[rev-vdW-DF2] SiHCl* → SiH* + Cl* on Rh(111): breaking Si-Cl bond distance at the TS = 2.65 angstrom, magnitude of the TS imaginary frequency with the slab atoms held fixed = 59 cm-1, q_Bader(ads) at the TS = 0.50 e, E_ZPE(TS) − E_ZPE(IS) = -0.02 eV
[LAK on r2SCAN geometries] amorphous phase of In-Ga-Zn-O with 2:1:2 cation stoichiometry, In atom (bonded to 4 O; 3.46 Å from the defect) at an O vacancy holding one H (charge +1; as H on metal; the missing O was bonded to 1 In, 1 Ga and 1 Zn; nearest metals Ga at 1.8 Å, Zn at 1.9 Å, In at 2.2 Å, In at 3.5 Å and Ga at 3.5 Å) (remark: such values missed their lab check, which had only other elements; a learned potential made the glass): ¹¹⁵In quadrupolar coupling constant C_Q = 317 MHz